Simulation summary

crystal & symmetry & system & theory & average DOS within approximately ±0.2 eV of the Fermi level [states/eV per atom] \\
\hline
CoNi2Al6 & #164 & on the lattice of CoNi2Si6 & TPSS & 0.486 \\